r2SCAN+rVV10 predicts that the reaction O-H* + MoOCl4 → O-MoOCl3* + HCl on hydroxylated m-ZrO$_2$(-111), bridging OH coverage 4.5 nm⁻² (supercell area of 1.33 nm²) has a Bader partial charge on the reacting H atom in the transition-state structure of 0.60 e, a Bader partial charge on the reacting Mo atom in the transition-state structure of 2.55 e and a Bader partial charge on the reacting Cl atom in the transition-state structure of -0.63 e.
r2SCAN+rVV10 gives the reaction O-H* + AlMe2(OiPr) → O-AlMe2* + iPrOH (AlMe2(OiPr) = isopropoxodimethylaluminium) at a full inhibitor layer of acetic acid (bound by AcOH + OH* → C2H3O2* + H2O; 3.4 per nm²) on non-crystalline SiO$_2$ with 4.1 surface OH groups per square nanometer (supercell area of 1.45 nm²) (remark: one patch of a glass that a learned potential made; the slab has a lower form) a Bader partial charge on the reacting H atom in the transition-state structure of 0.66 e and a Bader partial charge on the reacting Al atom in the transition-state structure of 2.48 e.
r2SCAN+rVV10 predicts that the reaction OH* + AcOH → OAc* + H2O (AcOH = acetic acid) on non-crystalline HfO$_2$ with 6.7 surface OH groups per square nanometer (supercell area of 1.19 nm²) (remark: one patch of a glass that a learned potential made) has a Bader partial charge on the reacting H atom in the transition-state structure of 0.64 e.
r2SCAN+rVV10 predicts that the reaction N-H* + Hf(NMe2)4 → N-Hf(NMe2)3* + HNMe2 (Hf(NMe2)4 = tetrakis(dimethylamido)hafnium) at a full inhibitor layer of HCOOH (bound by HCOOH + NH2* → CHO2* + NH3; 4.3 per nm²) on amorphous Si3N4 with 4.3 NH2 and 4.3 NH per nm² (1.16 nm² cell) (remark: an unconfirmed saddle; one patch of a glass that a learned potential made; the slab has a lower form) has a Bader partial charge on the reacting H atom in the transition-state structure of 0.49 e and a Bader partial charge on the reacting Hf atom in the transition-state structure of 2.41 e.